An O atom (bonded to 2 Ga and 1 Zn at 1.82 to 1.92 Å) in amorphous mixed oxide of indium, gallium and zinc in the atomic proportions 1:1:4 (pristine, quenched model 2) was studied in HSE06 on r²SCAN geometries (remark: such values missed their lab check; a learned potential made the glass), where its ¹⁷O NMR quadrupolar coupling parameter C_Q equals 4.79 MHz.
Within r²SCAN+rVV10//rev-vdW-DF2, the splitting of surface-bound C2H5 into surface-bound CH3CH and one hydrogen adatom on the molybdenum/silicon-terminated (110) face of tetragonal MoSi2 (remark: the same calculation in rev-vdW-DF2 missed its lab check) is found to have a transition-state energy relative to the adsorbed reactant of 0.58 eV.
the reaction CCHC* → CHC* + C* on Si-terminated HfSi(210) (axes b < c < a) was studied in harmonic transition-state theory on r²SCAN+rVV10//rev-vdW-DF2 (remark: the same calculation in rev-vdW-DF2 missed its lab check on barriers), where its log₁₀ of the forward rate constant kf (s⁻¹) at 200 °C equals -8.4, its log₁₀ of the forward rate constant kf (s⁻¹) at 300 °C equals -4.6 and its log₁₀ of the forward rate constant kf (s⁻¹) at 400 °C equals -1.9.
Within transition-state theory on r²SCAN+rVV10, the reaction N-H* + HfCp(NMe2)3 → N-Hf(C5H5)(NMe2)2* + HNMe2 (HfCp(NMe2)3 = (cyclopentadienyl)tris(dimethylamido)hafnium) at a full inhibitor layer of benzenethiol (bound by PhSH + NH2* → C6H5S* + NH3; 3.4 per nm²), less one molecule per cell, on amorphous Si3N4 with 4.3 NH2 and 4.3 NH per nm² (1.16 nm² cell, gas at 10 Pa) (remark: not checked against measurements; its edge-sharing tetrahedra may be unusually reactive; one patch of a glass that a learned potential made; the slab has a lower form; with estimated vibrations) is found to have an Arrhenius activation energy of the reaction from the adsorbed state at 250 °C of 1.69 eV, a log10 of the frequency factor for reaction of the adsorbed molecule in s⁻¹ at 250 °C of 9.9, a log10 of the surface reaction rate constant relative to the adsorbed state, k in s⁻¹, T = 250 °C of -6.4, a base-10 logarithm of the reverse rate coefficient in s⁻¹ at 250 °C of 11.8 and a log10 of the reaction probability per impingement at T = 250 °C of -18.2.